Calculated properties

When a surface Ir atom (bonded to O and 9 Ir, and to I of the adsorbate; 1.1 Å below the adsorbate-free surface's top heavy atom; one of 3 alike) beside intact adsorbed HfI4 on O-covered Ir(111) (0.25 ML, fcc sites, 2×2) (adsorbate coverage of 0.98 per nm²) is calculated with PBEsol ΔSCF on r2SCAN+rVV10 geometries (remark: its lab check passed, but had no case like this; partly dissociated, with a bond stretched by over 18%; at best metastable, as a reacted form is lower; a bond of the surface opens), the Ir 4f7/2 BE (vs. EF, one-point calibration to experiment) is 60.70 eV and the binding energy offset of the iridium 4f7/2 photoemission peak from the substrate's own peak is -0.11 eV.